Calculated properties

[r2SCAN on r2SCAN+rVV10 geometries] dried amorphous SiO2, with strained, exposed Si and 1.4 free OH per nm², C atom (bonded to H, 2 C and Mg; C-C 1.42 Å, C-Mg 2.33 Å; one of 5 alike) of intact adsorbed MgCp2, coverage 0.69 per nm² (remark: one small patch, and a learned potential made the glass; the surface is metastable, as it has a lower form; partly dissociated, with a bond stretched by over 18%; at best metastable, as a reacted form is lower): ground-state Bader charge of C = -0.14 e, Bader atomic charge q(C) in the core-hole final state, hole charge counted = -1.28 e, screening electrons gained by the adsorbate with the core hole (Bader count, which overstates charge transfer) = 0.08, range of initial-state C 1s core-level shifts among like atoms (max − min) = 0.08 eV
[r2SCAN on r2SCAN+rVV10 geometries] fluorinated bixbyite In2O3(111), with 3.4 bridging F per nm², C atom (in C5H7O2; bonded to H and 2 C) of reacted acetylacetone (enol) (split into C5H7O2 (on In) and H (on O)), coverage 0.56 per nm² (remark: other products may be lower): ground-state Bader charge of C = 0.16 e, Bader atomic charge q(C) in the core-hole final state, hole charge counted = -1.27 e, screening electrons gained by the adsorbate with the core hole (Bader count, which overstates charge transfer) = 0.17